Cd7Cu16S32Si8Zn (Cm) was studied in HSE06, where its heat of formation equals -0.7 eV per atom. C2NaNi (Amm2) was studied in r²SCAN, where its heat of formation equals 0.3 eV per atom. Within r²SCAN, BrK3O (Pm-3m) is found to have a heat of formation of -1.5 eV per atom. orthorhombic La2O5Ti was studied in r²SCAN, where its heat of formation equals -3.7 eV per atom. Within r2SCAN+rVV10, FeO7Sb3 (P21) is found to have a heat of formation of -1.5 eV per atom. Within HSE06, LaScSe3 (Pnma) is found to have a heat of formation of -2.1 eV per atom. Within r²SCAN, CdGe2P4Zn (I-4) is found to have a heat of formation of -0.2 eV per atom. Hf2CH2 (P-3m1) was studied in r²SCAN, where its heat of formation equals -0.9 eV per atom.